Simulation summary

crystal  case  method  remark  result
reaction Ru(EtCp)2* → Ru(cyclo[C(CHCH3)CHCHCHCH])(EtCp)* + H* on Ru(0001) precovered with 0.6 (EtCp) per nm²  cell cross-section 1.59 nm^2  rev-vdW-DF2  this method missed its lab check on clean surfaces' barriers  ETS − EIS, with the adsorbed reactant as initial state 0.49 eV; transition-state energy relative to that on the clean surface, both referenced to the gas phase 0.27 eV
loss of one H atom from adsorbed BH2 to the Mo(110) surface, leaving BH* and H*  -  RPBE//rev-vdW-DF2  -  ETS − EIS, with the adsorbed reactant as initial state 0.38 eV